Calculated properties

Pt6CoNiSi8 (space group Cm), (001)-plane biaxial strain: +1% by SevenNet-l3i5 (machine-learned potential) => elastic strain energy 1.782 meV per atom, avg. in-plane stress (+ = tension) 1.953 GPa
GaN (space group P-6m2) by rev-vdW-DF2 (remark: doubtful) => lattice constant c 6.083 Å